First-principles data

RPBE at r2SCAN's lattice predicts that a complex of a substitutional Be impurity at the Ga site and a substitutional Ca impurity at the Ga site in beta-gallium(III) oxide (space group C2/m) (charge -1, at a 4-fold site of Ga and a 6-fold site of Ga, C1 symmetry, atom: the defect's Be, with 4 O as neighbours) has a highest single-atom vibrational wavenumber with all other atoms frozen of 647 cm-1.
r²SCAN gives a complex of a substitutional Cl impurity at the C site and a substitutional Ga impurity at the Si site in 4H-silicon carbide (4H polytype, charge 0, Cs symmetry, atom: the defect's Cl, with 3 Si and 1 Ga as neighbours) a highest single-atom vibrational wavenumber with all other atoms frozen of 314 cm-1, a middle principal Einstein frequency of the atom with the rest of the lattice held fixed of 304 cm-1, an Einstein-oscillator wavenumber ν̃_E for one atom vibrating along its axis of smallest force constant in an otherwise rigid lattice of 265 cm-1 and a highest local vibrational mode (LVM) frequency with only this atom allowed to move (96-site supercell, single-k-point sampling) of 311 cm-1.